DFT results

The (110) facet of MnCo₃ in Pmmm, No. 47 (4.0 Å thick film) was studied in r²SCAN (remark: doubtful: the cells may differ in a second way, such as a distortion that only some of them made, so their differences needn't come from the stated change), where its E_vac − EF equals 4.34 eV. A neutral In antisite on the Al site (In_Al) in Li₂InAlS₄ in I4̄, No. 82 (32 atoms per supercell) was studied in PBE, where its computed width of the largest electronic gap close to EF equals 2.769 eV and its computed energy separation between the highest filled and lowest empty states equals 2.769 eV. Within HSE06, a 2D form of HfSn₃S₆Se₂ is found to have an E_vac − E_CBM of 5.57 eV. The (101̄0) facet of B8 MgTe (10.9 Å thick film) was studied in HSE06, where its ionization potential equals 6.14 eV. CoNi₂Fe in P4/mmm, No. 123 was studied in EAM (force field), where its K0 equals 160 GPa. A sheet of Nb2WMoS8 in Cm (1 layer) was studied in PBE+D3(BJ), where its E_vac − EF equals 5.95 eV. Y₂OTe₂ in P6̄m2, No. 187 was studied in r²SCAN, where its computed direct gap Eg,dir equals 1.255 eV. Hf substituting for Zr in ZrAl3 in C2/m (1 in 8) was studied in SevenNet-0 (machine-learned potential), where its substitution energy E_sub equals 0.33 eV. Within PBEsol, the (110) surface of tetragonal SiS2 in I-42d (7.6 Å film) is found to have an E_vac − E_CBM of 4.42 eV. Within PBEsol, the neutral F vacancy (V_F) in fluorite CaF₂ (24 atoms per supercell) is found to have an average outward breathing displacement of the defect's nearest neighbours of 0.016 Å and a largest displacement of a host atom of 0.019 Å. Within MACE-MPA-0 (machine-learned potential), the neutral Cu vacancy (V_Cu) (next to 8 Cu and 4 P) in Cu₆PAs in P4/mmm, No. 123 (32-atom host supercell, chemical potentials taken from the elemental phases) is found to have a defect formation energy of 0.10 eV. Mg₂Sc in P6₃/mmc, No. 194 was studied in optB88-vdW, where its D(E) averaged from about 0.4 eV below to about 0.4 eV above EF equals 1.066 states/eV per atom. SnGeSb₄Te₄S₄ in Cm, No. 8 was studied in rev-vdW-DF2, where its volumetric mass density equals 5.505 g/cm³, its nearest-neighbor distance averaged over all atoms equals 2.711 Å, its unit-cell parameter a equals 27.59 Å, its b equals 4.130 Å, its c equals 6.973 Å and its ∠(a, c) of the conventional cell equals 90.97 degrees. Sc₃B₅AsP₇ in Pm, No. 6 was studied in PBEsol, where its computed bandgap equals 0.00 eV. Within PBE, the (010) facet of Zr₂NbN₃ in Immm, No. 71 (9.1 Å thick film) is found to have a surface formation energy of 1.35 J m-2. Within PET-OMat-S (machine-learned potential), the (100) facet of CoPtGeSi in Pmn2₁, No. 31 (7.0 Å thick film) is found to have a surface formation energy of 1.54 J m-2. The (001) facet of monoclinic ZnWO₄ (7.4 Å thick film) was studied in optB88-vdW (remark: doubtful: it includes the strain energy of another functional's geometry), where its surface formation energy equals 1.28 J m-2. Neutral Li at an interstitial site (Liᵢ) in TaSiC₂ in R3m, No. 160 (28-atom host supercell, chemical potentials taken from the elemental phases) was studied in PBE, where its defect formation energy equals 0.13 eV. Within MACE-MPA-0 (machine-learned potential), the (001) surface of rock-salt ScN in Fm-3m (6.8 Å film) is found to have a surface formation energy of 1.36 J m-2. Within rev-vdW-DF2, a 2D form of SnPtSe₄ in C2/m, No. 12 (layer number N = 1) is found to have an E_vac − E_CBM of 4.87 eV. Within PBE, the (100) facet of NbAs₂ in C2/m, No. 12 (8.1 Å thick film) is found to have an E_vac − EF of 4.54 eV. Within LDA, Mg₂ZnCd₃O₆ in Cm, No. 8 is found to have an atomic volume of 13.5 A^3/atom. Within PET-OMAD-S (machine-learned potential), LiP₅ in Pna2₁, No. 33 is found to have a formation energy from the elements of -0.21 eV/atom. A neutral As vacancy (site 2 of 2) in Pd2As in P31m (27-atom cell) was studied in r²SCAN, where its average outward breathing displacement of the defect's nearest neighbours equals -0.075 Å and its largest displacement of a host atom equals 0.223 Å.